* tetragonal MnNa2KS4 (space group I-42m): r2SCAN+rVV10 distance to the next valence band of its spin 0.07 eV
* SrFeO3 (space group C2/m): r2SCAN+U distance to the next valence band of its spin 0.21 eV
* Gd3BiO7 (space group Cmcm): r2SCAN meta-GGA distance to the next valence band of its spin 0.03 eV
* monoclinic PuLaLi2Se4 (space group P2/m): r2SCAN+rVV10 distance to the next valence band of its spin 0.00 eV
* monoclinic W3Ba2O10 (space group C2/m): r2SCAN+U distance to the next valence band of its spin 0.70 eV
* RbCuCl3 (space group C2/c): r2SCAN meta-GGA distance to the next valence band of its spin 0.00 eV
* orthorhombic RhCrZnO4 (space group Imma): r2SCAN+U distance to the next valence band of its spin 0.20 eV
* monoclinic TaK2Br2Cl4 (space group C2/m): r2SCAN+rVV10 distance to the next valence band of its spin 2.68 eV
* orthorhombic MnLi2GeO4 (space group Pmn2_1): r2SCAN+U distance to the next valence band of its spin 0.00 eV
* monoclinic NpSc2Na3S6 (space group C2/m): r2SCAN meta-GGA distance to the next valence band of its spin 0.00 eV
* monoclinic MnBaSe2 (space group P2_1/c): r2SCAN+rVV10 distance to the next valence band of its spin 0.04 eV
* rhombohedral ThCe3Cs3Te8 (space group R-3m): r2SCAN+rVV10 distance to the next valence band of its spin 0.00 eV, distance to the valence top of the other spin 0.85 eV
* triclinic Fe2HBr6 (space group P-1): r2SCAN+U+rVV10 distance to the next valence band of its spin 0.06 eV
* rhombohedral IrGdH6 (space group R-3m): r2SCAN meta-GGA distance to the next valence band of its spin 0.01 eV
* monoclinic FeRbS2 (space group C2/c): r2SCAN+rVV10 distance to the next valence band of its spin 0.20 eV
* triclinic UCsH2Cl8 (space group P-1): r2SCAN+rVV10 distance to the next valence band of its spin 1.00 eV, distance to the valence top of the other spin 1.05 eV